Formula; Symmetry; System; Theory; Remark; Result
scandium vanadate (ScVO₄); Cmcm; -; PET-OMAD-S+D3(BJ) (machine-learned potential); -; "lowest zone-center optical phonon frequency (negative if imaginary) 135.8 1/cm; lattice thermal conductivity (κ_xx + κ_yy + κ_zz)/3 at 300 K 8.658 W/(m·K); isotropic average of the lattice thermal conductivity tensor at 300 K in the absence of isotopic disorder 8.666 W/(m·K)"
Cd₆S₃Se₂Te; P4̄m2; -; PET-OMat-S (machine-learned potential); -; "lowest zone-center optical phonon frequency (negative if imaginary) 25.91 1/cm; lattice thermal conductivity (κ_xx + κ_yy + κ_zz)/3 at 300 K 4.810 W/(m·K); 300 K lattice thermal conductivity (LTC) transverse to the c axis 5.061 W/(m·K); lattice thermal conductivity parallel to c (300 K) 4.309 W/(m·K); isotropic average of the lattice thermal conductivity tensor at 300 K in the absence of isotopic disorder 4.898 W/(m·K)"
Fe₂Zn₂OSe₃; C222; cell parameters taken from Fe₂Zn₂OTe₃; HSE; doubtful: it relaxed to a cell whose proportions differ from the given one's by over 8%; highest spin moment of any atom 3.666 Bohr magnetons
MgHg₄Te₅; R3m; -; HSE; -; mean atomic volume 35.0 Å3/atom
MgCdSe₂; R3m; -; WC; -; E_f -0.89 eV per atom
K₂CdTiO₄; I4̄; -; MACE-MPA-0 (machine-learned potential); "doubtful: it relaxed to a cell whose proportions differ from the given one's by over 8%; without LO-TO splitting"; highest Γ-point phonon frequency 702 1/cm
Zr₄N₂TeSe; P6̄m2; -; r²SCAN; -; "300 K lattice-scattering resistivity in the basal plane 30.54 uOhm cm; c-axis ρ_e-ph at 300 K 49.65 uOhm cm; electron-phonon interaction constant lambda 0.585; mean free path l_e of conduction electrons at 300 K 4.718 nm"
GeSiC₂; P6̄m2; 3 GPa; PBEsol+D3; -; mean atomic volume 13.4 Å3/atom
Al₅P₃As₂; Imm2; -; HSE; -; calculated VBM–CBM gap 2.13 eV
Ba₃Ti₂SnO₉; P3̄m1; -; rigid-ion Morse (force field); -; lowest zone-center optical phonon frequency (negative if imaginary) 116.6 1/cm
barium disilicide (BaSi₂); P6/mmm; (112̄0) biaxial strain, ε = -1%; M06-SX; -; "density of states within about 0.2 eV of the Fermi energy 0.438 states/eV per atom; average v_F 8.544 10⁵ m/s; E(ε) − E(0) 1.293 meV per atom; mean biaxial stress (tension positive) -0.862 GPa"
Ir₅RhSi₄; C2/m; (001) biaxial strain, ε = +1.2%; GGA-PBEsol; -; mean atomic volume 14.2 Å3/atom
Ge2NiF6; P-3; -; LDA; -; highest spin moment of any atom 1.619 Bohr magnetons
Ca₂TeI₂; R3̄m; -; HSE; -; calculated VBM–CBM gap 3.44 eV
Al₆AsN₅; P31m; -; PET-OMat-S+D3(BJ) (machine-learned potential); -; "G_Hill 92.84 GPa; Hill-averaged Young's modulus 234.2 GPa; Γ-point frequency of the computational cell's topmost phonon branch 718.2 1/cm; mixing energy relative to AlN and AlAs in the P63mc structure 162.4 meV per atom; isotropic Poisson ratio (VRH) 0.262; polycrystalline longitudinal sound velocity 8.969 km/s"
AgLaY; Cmcm; -; r2SCAN-L; -; density of states within about 0.2 eV of the Fermi energy 1.064 states/eV per atom
Pt5Al; P4/mmm; -; LAK; -; calculated VBM–CBM gap 0.00 eV
LiAg₂Al; Fm3̄m; cell parameters taken from YAg₂Al; r2SCAN+SOC; -; calculated VBM–CBM gap 0.00 eV
In4Se5S; Cm; -; LDA; -; mean atomic volume 24.0 Å3/atom
Sc₂AlGaN₄; C2/m; -; r²SCAN; -; "a-axis length 10.02 Å; cell parameter along the b axis 3.075 Å; lattice parameter c 5.326 Å; ρ_calc 4.990 g/cm3; average nearest-neighbor distance 2.126 Å; cell angle beta (conventional cell) 100.3 deg"
BaSiS₃; C2/m; -; HSE; -; "ρ_calc 3.394 g/cm3; average nearest-neighbor distance 2.324 Å; a-axis length 11.10 Å; cell parameter along the b axis 8.973 Å; lattice parameter c 5.147 Å; cell angle beta (conventional cell) 93.30 deg"
PbSiC; P3̄m1; -; HSE; -; E_f 0.87 eV per atom
LaPt₂GaGe; I4mm; -; GGA-PBEsol; -; lowest zone-center optical phonon frequency (negative if imaginary) 28.25 1/cm
ZrSiC₂; P3m1; (0001) biaxial strain, ε = +1.2%; GW (G0W0@r2SCAN); -; calculated smallest direct gap 1.411 eV